First-principles data

1. YScPt2Bi2 (P-4m2): DFT-PBEsol crystallographic density D$_x$ 11.12 g cm⁻³, mean distance to the closest neighbouring atom 2.824 Å, average distance between Y and its 4 nearest neighbours 2.878 Å, average distance between Sc and its 4 nearest neighbours 2.797 Å
2. MoTiSi$_2$(100) surface (Imm2, No. 44), t$_{film}$ = 6.2 Å: DFT-PBEsol E$_{vac}$ − E$_F$ 3.8 eV
3. NbWS2Se2 (P-6m2), neutral W vacancy, 24-atom cell, from the pure elements: PBE+D3(BJ) E$_f$ 6.1 eV
4. Mo$_2$WTaS$_8$ (P3m1, No. 156), neutral S vacancy (VS) (site 2 of 8), 36-atom supercell, referenced to the pure elements: rev-vdW-DF2 E$_f$ 3.2 eV
5. Sc2InGaO6 (R3): DFT-PBEsol crystallographic density D$_x$ 5.404 g cm⁻³, mean distance to the closest neighbouring atom 2.017 Å, lattice constant a 5.272 Å, c-axis length 14.19 Å, average distance between In and its 6 nearest neighbours 2.199 Å, average distance between Ga and its 6 nearest neighbours 2.023 Å
6. Rh$_2$ZnO$_4$ spinel, neutral Rh vacancy (VRh), 56-atom supercell, referenced to the pure elements: DFT-r2SCAN E$_f$ 2.0 eV
7. CsI$_3$(001) surface (Pnma, No. 62), t$_{film}$ = 15.1 Å: DFT-r2SCAN EA 4.0 eV
8. Hf5Zr2N7 (Immm), O substituting for N (site 3 of 4), 7.14% O: DFT (LDA) lattice constant a 3.167 Å, unit cell dimension b 4.484 Å, c-axis length 22.23 Å, mean distance between the dopant and its 6 nearest neighbours 2.311 Å, relative change in volume per atom 0.068 %
9. ordered KMg$_{0.5}$Zn$_{0.5}$F$_3$ (Fm$\bar{3}$m, No. 225): DFT-HSE06 (remark: doubtful: it includes the strain energy of another functional's geometry) ΔH$_{mix}$ relative to KMgF$_3$ (Pm$\bar{3}$m) and KZnF$_3$ (Pm$\bar{3}$m) 0.501 meV atom⁻¹
10. rutile MgF$_2$(110) surface (P4$_2$/mnm, No. 136), t$_{film}$ = 13.1 Å: DFT-PBEsol surface energy 0.7 J/m2
11. ordered Mg$_{0.2}$Cd$_{0.2}$Zn$_{0.6}$S (R3m, No. 160): PET-OMat-S (machine-learned potential) (remark: without LO-TO splitting) highest-frequency Γ mode without LO–TO splitting 377 1/cm
12. cubic ZnS(110) surface, t$_{film}$ = 5.8 Å: RPBE (remark: doubtful: it includes the strain energy of another functional's geometry) surface energy 0.4 J/m2
13. ordered InGa$_{0.5}$Al$_{0.5}$S$_3$ (R3, No. 146), neutral H interstitial ($\mathrm{H_{i}}$), 30-atom supercell, referenced to the pure elements: PET-MAD-S 1.6 (machine-learned potential) E$_f$ 0.4 eV
14. PtPdBr$_2$Cl$_2$, atomically thin sheet: r2SCAN+D3(BJ)-ATM+SOC (remark: doubtful: it includes the strain energy of another functional's geometry) ΔE$_f$ -0.5 eV/atom
15. MgLiBi (F-43m), (110) surface, 6.9 Å film: DFT-r2SCAN ionization potential 3.3 eV
16. AlB2-type HfB$_2$ (P6/mmm, No. 191), neutral B vacancy (VB), 24-atom simulation cell: DFT-PBE electronic density of states near the Fermi level (within about 0.4 eV) 0.242 states/eV per atom
17. C14 SrMg2 (P63/mmc): PBE+D3(BJ) electronic density of states near the Fermi level (within about 0.4 eV) 0.770 states/eV per atom
18. BaSi(001) surface (Cmcm, No. 63), t$_{film}$ = 10.2 Å: revPBE+D3(BJ) electronic density of states near the Fermi level (within about 0.2 eV) 0.699 states/eV per atom
19. ordered Hg$_{0.4}$Zn$_{0.6}$S$_{0.8}$Se$_{0.2}$ (Imm2, No. 44): DFT-PBEsol ΔE$_f$ -0.5 eV/atom
20. Ge$_2$Sb$_2$Te$_5$(010) surface (Cm, No. 8), t$_{film}$ = 12.0 Å: DFT-PBE EA 4.1 eV
21. delafossite CoPdO$_2$ (R$\bar{3}$m, No. 166), neutral O vacancy (VO), 28-atom simulation cell: DFT-PBE average outward breathing displacement of the defect's nearest neighbours -0.097 Å, displacement d$_{max}$ of the most displaced host atom 0.201 Å
22. Cr$_2$CaO$_4$ (I4$_1$/amd, No. 141), substitutional Pt impurity at the Cr site (PtCr), 1 in every 8 substituted: DFT (LDA) computed largest gap near E$_F$ 0.470 eV, computed occupied-unoccupied gap 0.000 eV
23. ordered Sn$_{0.5}$Ge$_{0.5}$SSe (Pm, No. 6), atomically thin sheet, number of layers: 1: HSE06@PBE (remark: doubtful) EA 5.6 eV
24. InGaS3 (R32): DFT-PBEsol electron band mass 0.07 m_0
25. ordered Mg$_{0.5}$Zn$_{0.5}$Se (P$\bar{4}$m2, No. 115): DFT-PBEsol harmonic mean of the directional hole effective masses 0.341 m_0, frequency of the highest optical mode at Γ in the computed cell 303.5 1/cm, ΔH$_{mix}$ relative to ZnSe (F$\bar{4}$3m) and MgSe (F$\bar{4}$3m) 16.23 meV atom⁻¹
26. NiBaS$_2$ (P4/nmm, No. 129), substitutional Fe impurity at the Ni site (FeNi), 25% Fe doping: DFT-PBEsol (remark: doubtful) electronic density of states near the Fermi level (within about 0.4 eV) 0.523 states/eV per atom, spin polarisation near the Fermi level -3.34 %, total spin magnetic moment of the cell 1.585 Bohr magnetons, maximum atom-resolved spin moment 2.282 Bohr magnetons
27. AlGa$_4$InP$_6$ (P1, No. 1), neutral Ga vacancy (VGa) (site 3 of 4), 24-atom simulation cell: PW91 (remark: doubtful) total spin magnetic moment of the cell 0.214 Bohr magnetons, maximum atom-resolved spin moment 0.032 Bohr magnetons
28. ordered In$_{0.2}$Al$_{0.8}$P(11$\bar{2}$0) surface (R3m, No. 160), t$_{film}$ = 7.8 Å: DFT-PBEsol EA 4.4 eV
29. ordered MgSn$_{0.5}$Si$_{0.5}$O$_3$ (R3, No. 146), substitutional Al impurity at the Si site (AlSi), 1 in every 4 substituted: DFT-PBE computed largest gap near E$_F$ 3.406 eV, computed occupied-unoccupied gap 0.000 eV
30. PdAs2 (I4/mmm), sheet, 3 layers: DFT (LDA) (remark: doubtful) electronic density of states near the Fermi level (within about 0.2 eV) 0.409 states/eV per atom
31. TiLuN$_2$ (P4/mmm, No. 123): DFT-PBE electronic density of states near the Fermi level (within about 0.2 eV) 0.304 states/eV per atom, mean Fermi velocity ⟨v$_F$⟩ 6.103 10⁵ m/s
32. ordered Hf$_{0.5}$Zr$_{0.25}$Ti$_{0.25}$O$_2$ (P$\bar{4}$2m, No. 111): MACE-MPA-0 (machine-learned potential) ΔE$_f$ -3.5 eV/atom